{"compound": "Σ37 (610)[001] symmetric tilt grain boundary in rock-salt MgO", "method": "r²SCAN", "remark": "from thin grains and few k-points, so it can be tenths of an eV off", "theoretical band gap [eV]": 4.11}
{"compound": "CSL Σ=3 asymmetric tilt boundary in fcc Ag, with (441) of one grain facing (225) of the other and a common [1-10] tilt axis", "method": "r²SCAN + Landauer transport", "remark": "this method missed its lab check", "specific resistance [fΩ m²]": 0.0876, "mean electron reflection probability (incident from the (441) grain) [%]": 8.76, "mean electron reflection probability (incident from the (225) grain) [%]": 5.64, "Landauer conductance per area [×10¹⁵ S/m²]": 0.8213}
{"compound": "clean Ru(0001)", "system": "reaction HfCp(NMe2)3 → Hf(C5H5)(NMe2)2* + NMe2* (HfCp(NMe2)3 = (cyclopentadienyl)tris(dimethylamido)hafnium) at a full inhibitor layer of ethanol (bound by EtOH → C2H5O* + ½ H2; 5.7 per nm²), 1.57 nm² cell", "method": "rev-vdW-DF2//r²SCAN+rVV10", "remark": "not checked against measurements; a product has no bond to the surface, and might desorb; includes a rearrangement of the surface; the inhibitors move aside, over an unknown barrier", "reaction energy (from the separated reactants to the adsorbed products) [eV]": -0.71}
{"compound": "Bi at the Cu/TiN coincidence phase boundary with (111) planes facing each other and Ti-terminated TiN", "system": "substituting on the most compressed Cu site, one solute atom per 0.66 nm², matched at 4:3 surface cells, rotated by 30°, TiN strained by -2.4% and -2.4%", "method": "r²SCAN", "remark": "not checked against measurements; an idealized interface, with no sites tried inside the TiN", "segregation energy from a substitutional site in bulk Cu (negative if bound) [eV]": -0.04}
{"compound": "cubic molybdenum", "space_group": "Im-3m, cubic", "system": "free-standing 1.37 nm thick (111) film, 15 atomic layers, 300 K, current along [10-1]", "method": "RPBE on rescaled r²SCAN geometries", "remark": "not checked against measurements", "ballistic conductance per width [G₀/nm]": 9.08, "ballistic conductance per cross-sectional area [×10¹⁵ S/m²]": 0.512, "ratio to the bulk's ballistic conductance per area": 0.438, "ratio to the bulk's conductivity (at the same constant relaxation time)": 0.145}
{"compound": "the reaction Al(CH3)Cl2* → Al(CH3)Cl* + Cl* on Rh(211)", "method": "RPBE//rev-vdW-DF2", "remark": "this method puts whole depositions too far uphill", "reaction energy (each species adsorbed separately) [eV]": -0.44}
{"compound": "gas-phase dissociation 2-C4F8 → CF3CFCCF3 + F", "system": "parent molecule: (E)-octafluoro-2-butene", "method": "B2GP-PLYP-D3(BJ)//ωB97X-D3(BJ)", "remark": "not checked against measurements", "bond dissociation energy at 0 K [eV]": 5.01}
{"compound": "amorphous InGaZnO4 of low density (5.24 g/cm³)", "system": "In atom (bonded to 5 O; 3.97 Å from the defect) at an O vacancy (charge 0; the missing O was bonded to 2 In and 2 Zn; nearest metals In at 1.5 Å, Zn at 2.3 Å, In at 2.3 Å, Zn at 3.3 Å and Ga at 3.4 Å)", "method": "HSE06 on r²SCAN geometries", "remark": "such values missed their lab check, which had only other elements; a learned potential made the glass", "quadrupole coupling C_Q of ¹¹⁵In [MHz]": -278}
{"compound": "aqueous SiF₃-OSiH₃ + NH₂O⁻ reaction (Si–O cleavage, SiO₂ cluster model)", "system": "3 further explicit waters, etchant at 1 mol/L, associative path", "method": "r²SCAN-D4/SMD//B3LYP-D4", "remark": "this method missed its lab check", "Gibbs energy of the fourth transition state relative to the separated reactants (Si-O forms, 25 °C) [kJ/mol]": -45.0, "Gibbs energy of the fourth intermediate relative to the separated reactants (adduct, 25 °C) [kJ/mol]": -73.3, "Gibbs energy of the fifth transition state relative to the separated reactants (Si-O breaks and H transfer, 25 °C) [kJ/mol]": -30.4, "Gibbs energy of the product complex relative to the separated reactants (25 °C) [kJ/mol]": -66.0}
{"compound": "Ni5Al3", "space_group": "Cmmm", "system": "Cl on Al's site, the 2b Al site, with the a axis shorter than b", "method": "r²SCAN + defect scattering theory", "remark": "not checked against measurements", "residual resistivity in the dilute limit (averaged over directions) [μΩ cm per at.%]": 32.6, "residual resistivity in the dilute limit (along a) [μΩ cm per at.%]": 27.6, "residual resistivity in the dilute limit (along b) [μΩ cm per at.%]": 50.3, "residual resistivity in the dilute limit (along c) [μΩ cm per at.%]": 19.7}
{"compound": "Au adatom on Au-terminated fluorite AuAl2(100)", "system": "ideal cut, lowest-energy termination", "method": "r²SCAN", "remark": "not checked against measurements; its lowest form is Al vacancy plus Al adatom plus Au adatom; this ideal face wouldn't be stable in equilibrium", "effective formation energy (against the bulk, stoichiometric crystal at 300 °C) [eV]": -0.12}
{"compound": "the reaction Sc(Me-amd)* + H* → Sc* + HMe-amd* on Al/Sc-terminated Al3Sc(111)", "system": "HMe-amd: N,N'-dimethylacetamidine, Me-amd: N,N'-dimethylacetamidinate", "method": "harmonic transition-state theory on r²SCAN+rVV10//rev-vdW-DF2", "remark": "the same calculation in rev-vdW-DF2 missed its lab check on barriers; the saddle is only one stage's, and another may be higher; the barrier may be too low, as DFT didn't follow the whole path; DFT didn't follow the whole path", "log10 of the forward rate constant in s⁻¹ (200 °C, per site at unit coverages)": -18.0, "log10 of the forward rate constant in s⁻¹ (300 °C, per site at unit coverages)": -12.9, "log10 of the forward rate constant in s⁻¹ (400 °C, per site at unit coverages)": -9.3, "log10 of the backward rate constant in s⁻¹ (300 °C, per site at unit coverages)": 5.6}
{"compound": "gaseous Ru(allyl)Br", "system": "name: (allyl)bromoruthenium", "method": "r²SCAN-D4//ωB97X-D3(BJ)", "remark": "not checked against measurements; a ground state's spin is unsure", "adiabatic ionization energy [eV]": 7.69}
{"compound": "the reaction CH3C(CH2)NH2* → CH3C(CH)NH2* + H* on Si-terminated CoSi2(111)", "method": "rev-vdW-DF2", "C-H distance in the transition state (breaking bond) [Å]": 1.57, "magnitude of the transition state's imaginary frequency (rigid slab) [cm-1]": 750, "net Bader charge on the adsorbate in the transition state [e]": -0.32, "zero-point correction to the forward barrier [eV]": -0.16}
{"compound": "gaseous RuO2F2", "system": "name: difluorodioxoruthenium", "method": "binary-encounter-Bethe (BEB) theory on Hartree-Fock orbitals with an ωB97M-V threshold", "remark": "not checked against measurements; its ionization threshold is unsure; Hartree-Fock's electronic state may differ from DFT's", "total electron-impact ionization cross section at 100 eV [Å²]": 7.78, "total electron-impact ionization cross section at 200 eV [Å²]": 7.21, "total electron-impact ionization cross section at 500 eV [Å²]": 4.79, "total electron-impact ionization cross section at 1000 eV [Å²]": 3.06}
{"compound": "gas-phase silylation Ir(acac)(cod) + Si2H6 → Ir(SiH3)(cod) + SiH3OC(CH3)(CHC(CH3)(O))", "system": "acac: acetylacetonate, cod: 1,5-cyclooctadiene", "method": "PW6B95-D3(BJ)//ωB97X-D3(BJ)", "remark": "not checked against measurements; a far lower saddle may exist", "transition-state enthalpy at 298 K (relative to the separated reactants, singlet path, step 1 of 2) [kJ/mol]": 39.2}
{"compound": "α-beryllium oxide", "system": "Be vacancy adjacent to an O vacancy, charge 0", "method": "r²SCAN", "Bader charge of Be (mean over 2 atoms 3.3 Å from the defect's centre) [e]": 1.72, "Bader charge of O (mean over 2 atoms 3.4 Å from the defect's centre) [e]": -1.73}
{"compound": "non-crystalline SiO₂ with 4.1 surface OH groups per square nanometer", "system": "reaction Ru(dmbd)(CO)3 → Ru(dmbd)(CO)2* + CO (Ru(dmbd)(CO)3 = tricarbonyl(2,3-dimethylbutadiene)ruthenium) at a full inhibitor layer of butylphosphonic acid (bound by BuPO3H2 + OH* → PC4H10O3* + H2O; 3.4 per nm²), less one molecule per cell,, 1.45 nm² cell", "method": "HSE06-D3(BJ)//r²SCAN+rVV10", "remark": "not checked against measurements; a spectator ligand has slipped on or left its metal; one patch of a glass that a learned potential made; the slab has a lower form", "reaction energy (from the separated reactants to the separated products) [eV]": 1.70}
{"compound": "vacuum-separated Hf₀.₅Zr₀.₅O₂ (110) slab containing 8 cation planes and constructed from the non-centrosymmetric orthorhombic structure (space group Pca2_1)", "system": "polar axis c, Hf and Zr in alternate planes, in-plane lattice relaxed, with areas as cut, bare", "method": "r²SCAN+rVV10", "remark": "the same calculation in HSE06 missed its lab check; the k-mesh can miss a band edge", "ionisation energy (from the bulk band edge, mean of both faces) [eV]": 6.23}
{"compound": "aqueous oxidation of the Si-H bond of Si(AsH2)(SiH3)(OH)-H (a cluster model of silicon with arsenic) by HO2⁻", "system": "3 further explicit waters, etchant at 1 mol/L, multistep oxidation", "method": "LC-ωPBE-D3(BJ)/SMD//B3LYP-D4", "remark": "this method missed its lab check; the change with temperature is unreliable", "log10 of the Eyring rate per bond in s⁻¹ (80 °C, 1 mol/L of etchant)": -2.1}
{"compound": "gaseous Te(tBu)F", "system": "name: (tert-butyl)fluorotellurium", "method": "ωB97M-V without VV10//ωB97X-D3(BJ)", "dipole moment [D]": 2.85}
{"compound": "Ni(iPr-dad)2 adsorbed on Al/Ni-terminated NiAl(110) precovered with 12.2 Al per nm²", "system": "1.64 nm² cell, iPr-dad: 1,4-diisopropyl-1,4-diazabutadiene", "method": "optB88-vdW//rev-vdW-DF2", "remark": "the same calculation in rev-vdW-DF2 missed its lab check on clean surfaces; it binds differently on the clean surface", "change in adsorption energy from the clean surface (positive if weaker) [eV]": 0.01}
{"compound": "non-crystalline In-Zn oxide of metal composition In:Zn = 1:1", "system": "Zn atom (bonded to 4 O at 1.97 to 2.06 Å), defect-free, quenched sample 1", "method": "LAK on r²SCAN geometries", "remark": "such values missed their lab check; a learned potential made the glass", "quadrupole coupling C_Q of ⁶⁷Zn [MHz]": 20.0}
{"compound": "a single Al adatom on bare θ-TaN(0001), ending in Ta", "method": "transition-state theory on r²SCAN+rVV10 with rev-vdW-DF2's prefactor", "remark": "this method missed its lab check on barriers; the slab's magnetism may be an artefact", "rate per path of hopping in the easiest direction (25 °C) [s⁻¹]": 6e+08, "rate per path of hopping in the easiest direction (100 °C) [s⁻¹]": 3.5e+09, "rate per path of hopping in the easiest direction (250 °C) [s⁻¹]": 2.5e+10, "rate per path of hopping in the easiest direction (400 °C) [s⁻¹]": 7.7e+10}
{"compound": "reaction of [TiO(H₂O)₅]²⁺ with C₅H₈O₂ in water to give [Ti(C₅H₇O₂)(OH)(H₂O)₃]²⁺ and 2 H₂O", "system": "ligand, in any protonation state: acetylacetonate", "method": "LC-ωPBE-D3(BJ)/SMD//B3LYP-D4 with no outer waters", "remark": "not checked against measurements, and ωB97M-V/SMD's mean absolute error on binding constants is 8.1 log units", "log10 of the equilibrium constant at 25 °C": 0.2}
{"compound": "bare W(110) vs. amorphous Si₃N₄, NH₂ and NH densities 4.3 and 4.3 nm⁻²", "system": "initial uptake of Mo(C6H6)2 after the inhibitor (dimethylamino)trimethylsilane (100 Pa; a layer with a one-molecule gap in each cell wherever it stays), precursor at 10 Pa", "method": "transition-state theory on r²SCAN+rVV10 (no better than guessing on published processes)", "remark": "this method missed its lab check on sticking probabilities; first steps on ideal surfaces, not a film's selectivity; one patch of a glass that a learned potential made; the limits are for a further step that takes 1 s or no time; the slab has a lower form; this approach missed its lab check on selectivity; uptake on Si3N4 may be too low; uptake on W(110) may be too high", "lower limit of log10 of the uptake rate on W(110) over that on Si3N4 (150 °C)": 16.8, "lower limit of log10 of the uptake rate on W(110) over that on Si3N4 (250 °C)": 14.5, "lower limit of log10 of the uptake rate on W(110) over that on Si3N4 (350 °C)": 13.0, "upper limit of log10 of the uptake rate on W(110) over that on Si3N4 (150 °C)": 20.4, "upper limit of log10 of the uptake rate on W(110) over that on Si3N4 (250 °C)": 17.4, "upper limit of log10 of the uptake rate on W(110) over that on Si3N4 (350 °C)": 15.2}
{"compound": "orthorhombic lutetium monosilicide", "space_group": "Cmcm, orthorhombic", "system": "Cl interstitial defect", "method": "PBEsol + defect scattering theory", "remark": "not checked against measurements", "residual resistivity in the dilute limit (averaged over directions) [μΩ cm per at.%]": 33.1}
{"compound": "sandwich of non-crystalline Al₂O₃ between TiN(001) slabs (oxygen content raised by 5.2 atoms per nm²)", "system": "O atom (bonded to 1 Ti at 1.79 Å and 2 Al at 1.93 to 1.97 Å; 3.0 Å from the defect's centre; 1.9 Å into the amorphous Al2O3 from the electrode's outer plane) at O on N's site (in the electrode's outer plane) in a stack", "method": "PBEsol ΔSCF on r²SCAN geometries", "remark": "atoms' shifts narrowly missed their lab check; one small model of the interface; the stack has a lower, rebuilt form", "core-level O 1s binding-energy shift (relative to the same atom without the defect) [eV]": 0.08, "initial-state part of the O 1s shift (relative to the same atom without the defect) [eV]": 0.07, "final-state (screening) part of the O 1s shift (relative to the same atom without the defect) [eV]": 0.01}
{"compound": "water-induced Hf–N bond breaking at an oxidized hafnium nitride surface under aqueous conditions (cluster model: Hf(OH)₃-NH₂)", "system": "3 further explicit waters, in pure water, hydrolysis", "method": "PBE0-D3(BJ)/SMD//B3LYP-D4", "remark": "this method missed its lab check; the metal has fewer neighbors than in many solids, so may react far more easily than its film; the metal may hold too few waters; ωB97M-V's barriers on metals are below measured ones", "Gibbs energy barrier at 25 °C (largest rise from the reactants or any minimum reached first) [kJ/mol]": 50.0, "log10 of the Eyring rate per bond in s⁻¹ (25 °C, in pure water)": 4.0}
{"compound": "adsorbed Co monomer at a type-B step (triangular microfacet) on Pt(111)", "method": "GGA-PBEsol", "remark": "the same calculation in r2SCAN+rVV10 missed its lab check on metal adatoms", "adsorption energy at the step's foot, from the free atom (negative if bound) [eV]": -5.121}
{"compound": "m-zirconia", "system": "C interstitial defect, charge +3, spin 1/2, about C1 symmetry, nucleus: Zr with 7 O at 2.03 to 2.25 Å and 1 C at 2.65 Å, 2.65 Å from the atom with the most spin", "method": "PBEsol on HSE06 geometries", "remark": "this charge is never the stable one", "net spin on the atom (in its Voronoi cell) [electrons]": 0.013}
{"compound": "the gas-phase reaction Ge(NiPr2)4 → GeH(NiPr2)3 + iPrN=CMe2", "method": "transition-state theory on ωB97M-V//PBE0-D3(BJ)", "remark": "not checked against measurements", "log10 of the high-pressure rate constant in s⁻¹ (200 °C)": -16.9, "log10 of the high-pressure rate constant in s⁻¹ (300 °C)": -11.6, "log10 of the high-pressure rate constant in s⁻¹ (400 °C)": -7.9}